Simulation summary

r2SCAN on HSE06 geometries predicts that H at an interstitial site adjacent to a substitutional N impurity at the O site in o-hafnium(IV) oxide (Pca21, No. 29) (charge -1, spin 1/2, on the O site with 3 Hf at a mean 2.10 Å, about C1 symmetry, nucleus: Hf with 6 O at 2.03 to 2.25 Å and 1 N at 2.17 Å, 3.53 Å from the atom with the most spin) (remark: hardly checked against measurements for such a metal; this charge is never the stable one; the electron may be partly the host's own; the orbital term is left out, and may be large; the isotropic part lacks core polarization) has an isotropic ¹⁷⁷Hf hyperfine coupling a of 15.5 MHz and an axial ¹⁷⁷Hf hyperfine coupling b (A∥ = a + 2b) of 0.37 MHz.
r2SCAN+rVV10 predicts that the band of the antisymmetric C-H stretch of CH3 bonded to C (4 modes per cell) at the reacting site after the step O-H* + Hf(MeCp)2Me(OMe) → O-Hf(MeCp)2Me* + MeOH on α-cristobalite SiO2(101) with 4.9 single silanols per nm² (1.6 nm² cell) (remark: such values missed their lab check in r2SCAN+rVV10; the product may have lower forms) has a harmonic wavenumber (intensity-weighted mean) of 3092 cm-1, an anharmonic wavenumber (Morse estimate) of 2962 cm-1 and a harmonic wavenumber with D in place of H of 2289 cm-1.